Computed values

When La3ZnGa2 [No. 123] is calculated with DFT-r2SCAN, the modulus of the gallium nuclear quadrupole coupling e²Qq/h is 12.6 MHz and the highest nuclear quadrupole resonance frequency of gallium is 6.32 MHz.
We ran DFT-r2SCAN on NbRu2Pd [No. 123] and found that its modulus of the ruthenium nuclear quadrupole coupling e²Qq/h is 17.7 MHz, its highest nuclear quadrupole resonance frequency of ruthenium is 5.19 MHz, its V_zz at the Pd nucleus is -1.56 ×10²¹ V/m², its EFG asymmetry parameter η at the Pd site is 0.00, its modulus of the palladium nuclear quadrupole coupling e²Qq/h is 25.0 MHz and its highest nuclear quadrupole resonance frequency of palladium is 7.49 MHz.
When Zr2CoGa3 [No. 194] is calculated with DFT-r2SCAN, the modulus of the cobalt nuclear quadrupole coupling e²Qq/h is 38.8 MHz, the highest nuclear quadrupole resonance frequency of cobalt is 8.31 MHz, the V_zz at the Ga nucleus is -7.11 ×10²¹ V/m², the EFG asymmetry parameter η at the Ga site is 0.58, the modulus of the gallium nuclear quadrupole coupling e²Qq/h is 29.4 MHz and the highest nuclear quadrupole resonance frequency of gallium is 15.5 MHz.
When C13H17NO3SSe2 [No. 2] is calculated with r2SCAN+rVV10, the modulus of the sulfur nuclear quadrupole coupling e²Qq/h is 5.61 MHz and the highest nuclear quadrupole resonance frequency of sulfur is 2.89 MHz.
We ran DFT-r2SCAN on BaCoIn4 [No. 51] and found that its modulus of the cobalt nuclear quadrupole coupling e²Qq/h is 16.3 MHz and its highest nuclear quadrupole resonance frequency of cobalt is 3.29 MHz.
When Mg3PtAu2Ga3 [No. 189] is calculated with DFT-r2SCAN, the modulus of the gallium nuclear quadrupole coupling e²Qq/h is 14.3 MHz and the highest nuclear quadrupole resonance frequency of gallium is 7.59 MHz.
We ran DFT-r2SCAN on LaMnIn4 [Pmma] and found that its modulus of the manganese nuclear quadrupole coupling e²Qq/h is 13.3 MHz and its highest nuclear quadrupole resonance frequency of manganese is 3.71 MHz.
When La2LuSi2 [P4/mbm] is calculated with DFT-r2SCAN, the modulus of the lutetium nuclear quadrupole coupling e²Qq/h is 1278 MHz, the highest nuclear quadrupole resonance frequency of lutetium is 274 MHz, the V_zz at the Si nucleus is 2.56 ×10²¹ V/m² and the EFG asymmetry parameter η at the Si site is 0.35.
We ran r2SCAN+rVV10 on KLiBiCl5 [No. 15] and found that its modulus of the lithium nuclear quadrupole coupling e²Qq/h is 0.030 MHz, its highest nuclear quadrupole resonance frequency of lithium is 0.016 MHz, its V_zz at the Bi nucleus is 13.4 ×10²¹ V/m², its EFG asymmetry parameter η at the Bi site is 0.18, its modulus of the bismuth nuclear quadrupole coupling e²Qq/h is 136 MHz and its highest nuclear quadrupole resonance frequency of bismuth is 22.7 MHz.
We ran DFT-r2SCAN on BaTcO4 [I41/a] and found that its modulus of the technetium nuclear quadrupole coupling e²Qq/h is 24.7 MHz, its highest nuclear quadrupole resonance frequency of technetium is 4.11 MHz, its V_zz at the O nucleus is 5.44 ×10²¹ V/m², its EFG asymmetry parameter η at the O site is 0.97, its modulus of the oxygen nuclear quadrupole coupling e²Qq/h is 3.37 MHz and its highest nuclear quadrupole resonance frequency of oxygen is 0.896 MHz.
When Cs3Na2ScF9 [No. 164] is calculated with DFT-r2SCAN, the modulus of the scandium nuclear quadrupole coupling e²Qq/h is 0.354 MHz and the highest nuclear quadrupole resonance frequency of scandium is 0.076 MHz.
When NbAlB [No. 63] is calculated with DFT-r2SCAN, the modulus of the aluminum nuclear quadrupole coupling e²Qq/h is 3.73 MHz, the highest nuclear quadrupole resonance frequency of aluminum is 1.09 MHz, the V_zz at the B nucleus is 0.50 ×10²¹ V/m², the EFG asymmetry parameter η at the B site is 0.51, the modulus of the boron nuclear quadrupole coupling e²Qq/h is 0.495 MHz and the highest nuclear quadrupole resonance frequency of boron is 0.258 MHz.
When Nb2VCo3 [No. 194] is calculated with DFT-r2SCAN, the modulus of the vanadium nuclear quadrupole coupling e²Qq/h is 3.22 MHz, the highest nuclear quadrupole resonance frequency of vanadium is 0.679 MHz, the V_zz at the Co nucleus is 1.82 ×10²¹ V/m², the EFG asymmetry parameter η at the Co site is 0.54, the modulus of the cobalt nuclear quadrupole coupling e²Qq/h is 18.5 MHz and the highest nuclear quadrupole resonance frequency of cobalt is 3.83 MHz.
We ran DFT-r2SCAN on TmPdGa2 [No. 63] and found that its modulus of the gallium nuclear quadrupole coupling e²Qq/h is 15.9 MHz and its highest nuclear quadrupole resonance frequency of gallium is 8.03 MHz.
We ran DFT-r2SCAN on ilmenite sodium bismuthate [No. 148] and found that its modulus of the bismuth nuclear quadrupole coupling e²Qq/h is 106 MHz, its highest nuclear quadrupole resonance frequency of bismuth is 17.7 MHz, its V_zz at the O nucleus is -10.3 ×10²¹ V/m², its EFG asymmetry parameter η at the O site is 0.88, its modulus of the oxygen nuclear quadrupole coupling e²Qq/h is 6.37 MHz and its highest nuclear quadrupole resonance frequency of oxygen is 1.72 MHz.
We ran DFT-r2SCAN on BaGaB4O8(OH)·H2O [No. 15] and found that its modulus of the gallium nuclear quadrupole coupling e²Qq/h is 8.91 MHz and its highest nuclear quadrupole resonance frequency of gallium is 4.63 MHz.
When K2EuNb6F18 [No. 148] is calculated with DFT-r2SCAN, the modulus of the europium nuclear quadrupole coupling e²Qq/h is 20.5 MHz, the highest nuclear quadrupole resonance frequency of europium is 6.15 MHz, the V_zz at the Nb nucleus is -16.5 ×10²¹ V/m², the EFG asymmetry parameter η at the Nb site is 0.08, the modulus of the niobium nuclear quadrupole coupling e²Qq/h is 128 MHz and the highest nuclear quadrupole resonance frequency of niobium is 21.3 MHz.
When ZrTi2Co9 [R-3m] is calculated with DFT-r2SCAN, the modulus of the titanium nuclear quadrupole coupling e²Qq/h is 8.32 MHz and the highest nuclear quadrupole resonance frequency of titanium is 1.78 MHz.
When La2Rh3PdGa4 [No. 115] is calculated with DFT-r2SCAN, the modulus of the palladium nuclear quadrupole coupling e²Qq/h is 122 MHz and the highest nuclear quadrupole resonance frequency of palladium is 36.7 MHz.
When SrCuSeF [No. 129] is calculated with DFT-r2SCAN, the modulus of the copper nuclear quadrupole coupling e²Qq/h is 0.208 MHz, the highest nuclear quadrupole resonance frequency of copper is 0.104 MHz, the V_zz at the Se nucleus is 0.22 ×10²¹ V/m², the EFG asymmetry parameter η at the Se site is 0.00, the V_zz at the F nucleus is 0.87 ×10²¹ V/m² and the EFG asymmetry parameter η at the F site is 0.00.
We ran DFT-r2SCAN on Sr2Ir4ZnSb3 [P-4m2] and found that its modulus of the zinc nuclear quadrupole coupling e²Qq/h is 3.69 MHz and its highest nuclear quadrupole resonance frequency of zinc is 1.11 MHz.
We ran r2SCAN+rVV10 on Rb2TcCl4F2 [C2/m] and found that its modulus of the technetium nuclear quadrupole coupling e²Qq/h is 25.4 MHz, its highest nuclear quadrupole resonance frequency of technetium is 4.23 MHz, its V_zz at the Cl nucleus is 14.7 ×10²¹ V/m², its EFG asymmetry parameter η at the Cl site is 0.13, its modulus of the chlorine nuclear quadrupole coupling e²Qq/h is 29.1 MHz and its highest nuclear quadrupole resonance frequency of chlorine is 14.6 MHz.
We ran DFT-r2SCAN on CaMg3Ga [No. 11] and found that its modulus of the gallium nuclear quadrupole coupling e²Qq/h is 10.3 MHz and its highest nuclear quadrupole resonance frequency of gallium is 5.23 MHz.
We ran DFT-r2SCAN on SrCuZn11 [No. 12] and found that its modulus of the copper nuclear quadrupole coupling e²Qq/h is 2.58 MHz and its highest nuclear quadrupole resonance frequency of copper is 1.34 MHz.
We ran DFT-r2SCAN on lithium titanyl arsenate (LiTiO(AsO4)) [No. 62] and found that its modulus of the titanium nuclear quadrupole coupling e²Qq/h is 26.2 MHz, its highest nuclear quadrupole resonance frequency of titanium is 5.62 MHz, its V_zz at the As nucleus is 1.17 ×10²¹ V/m², its EFG asymmetry parameter η at the As site is 0.71, its modulus of the arsenic nuclear quadrupole coupling e²Qq/h is 8.83 MHz and its highest nuclear quadrupole resonance frequency of arsenic is 4.78 MHz.
We ran DFT-r2SCAN on glaserite-type Rb1.5Na0.5RuO4 and found that its modulus of the ruthenium nuclear quadrupole coupling e²Qq/h is 13.6 MHz and its highest nuclear quadrupole resonance frequency of ruthenium is 4.08 MHz.
We ran r2SCAN+rVV10 on KBaNbS4 [No. 62] and found that its modulus of the barium nuclear quadrupole coupling e²Qq/h is 42.4 MHz, its highest nuclear quadrupole resonance frequency of barium is 24.3 MHz, its V_zz at the Nb nucleus is -1.64 ×10²¹ V/m², its EFG asymmetry parameter η at the Nb site is 0.90, its modulus of the niobium nuclear quadrupole coupling e²Qq/h is 12.7 MHz and its highest nuclear quadrupole resonance frequency of niobium is 1.96 MHz.
When PtHI [No. 40] is calculated with r2SCAN+rVV10, the modulus of the iodine nuclear quadrupole coupling e²Qq/h is 902 MHz and the highest nuclear quadrupole resonance frequency of iodine is 263 MHz.
When KInCl4 [Pnna] is calculated with r2SCAN+rVV10, the modulus of the indium nuclear quadrupole coupling e²Qq/h is 89.4 MHz and the highest nuclear quadrupole resonance frequency of indium is 14.9 MHz.
When MoNiPd4 [No. 10] is calculated with DFT-r2SCAN, the modulus of the nickel nuclear quadrupole coupling e²Qq/h is 16.2 MHz and the highest nuclear quadrupole resonance frequency of nickel is 8.13 MHz.
When Mg2BiSe [R-3m] is calculated with DFT-r2SCAN, the modulus of the bismuth nuclear quadrupole coupling e²Qq/h is 578 MHz, the highest nuclear quadrupole resonance frequency of bismuth is 96.4 MHz, the V_zz at the Se nucleus is 0.25 ×10²¹ V/m² and the EFG asymmetry parameter η at the Se site is 0.00.
When ZrRhPdZn [No. 119] is calculated with DFT-r2SCAN, the modulus of the zinc nuclear quadrupole coupling e²Qq/h is 5.21 MHz and the highest nuclear quadrupole resonance frequency of zinc is 1.56 MHz.